{"formula": "the gas-phase protolysis WH2Cp2 + CH3SH → WH(CH3S)Cp2 + H2", "xc": "ωB97X-D3(BJ)", "length of the newly formed W–S bond in the first product [angstrom]": 2.44, "first-product Mayer bond order for the newly created W–S bond": 0.99, "Hirshfeld stockholder charge on the first product's tungsten atom [e]": 0.24, "length of the new H-H bond in the second product [angstrom]": 0.76, "Mayer bond order (MBO) of the H–H bond formed in the second product": 1.00}